Computed values

compound	space group	functional	result
Zn3Ta2O8	C2/c	the study of doping limits (r2SCAN, against HSE06's band edges)	n-type doping limit below the CBM 0.98 eV; p-type pinning level E_pin − E_VBM 1.67 eV
CsDyZnTe3	Cmcm	the study of doping limits (r2SCAN+rVV10, against HSE06's band edges)	n-type doping limit below the CBM 0.33 eV; p-type pinning level E_pin − E_VBM -0.43 eV; max(n-type doping limit below CBM, p-type doping limit above VBM) 0.33 eV
CdTeO4	P2/c	the study of doping limits (r2SCAN, against HSE06's band edges)	n-type doping limit below the CBM -1.01 eV; p-type pinning level E_pin − E_VBM 1.33 eV; doping limit (lesser of n-type and p-type) -1.01 eV
hexagonal antiperovskite Ba3BiN	-	the study of doping limits (r2SCAN, against HSE06's band edges)	n-type doping limit below the CBM -0.25 eV; p-type pinning level E_pin − E_VBM 0.18 eV